First-principles data

DFT (PBEsol) gives Sn7Ir3 (space group Im-3m, #229) (DFT-r2SCAN optimised crystal structure) a product of bulk resistivity and electron mean free path, ρ₀λ, for constant mean free path of 87.2 ×10⁻¹⁶ Ω m².